Computed values

## tetragonal RuO2 [P42/mnm], interstitial N, N on the O site with the host atom pushed off it, p(N2) = 1 bar, assuming no compound formation
r²SCAN results
remark: not checked against measurements; run without spin, though r2SCAN would give the crystal moments
log10 of the solubility in N atoms per host atom (100 °C): -57.5
log10 of the solubility in N atoms per host atom (400 °C): -33.7
log10 of the solubility in N atoms per host atom (800 °C): -22.6

## cubic PtAl2 [Fm-3m], interstitial N, NH3/H2 atmosphere at 1 bar per gas, in the absence of compound formation
r²SCAN+rVV10 on rescaled r²SCAN geometries results
remark: not checked against measurements; the lowest interstitial has a host atom off its site, which may take a high barrier to reach; in the undisturbed crystal it would dissolve less, bind to vacancies much more strongly and perhaps move faster; beyond the dilute limit, so only a formal value
log10 of the solubility in N atoms per host atom (800 °C): -1.6